Simulation summary

the gas-phase abstraction MoF6 + SiCl3 → MoF5 + SiCl3F was studied in ωB97X-D3(BJ), where its Hirshfeld charge on the Mo in the first product equals 1.08 e, its Si-F distance (new bond in the second product) equals 1.58 Å, its Si-F Mayer bond order (new bond in the second product) equals 1.18 and its Hirshfeld charge on the Si in the second product equals 0.42 e.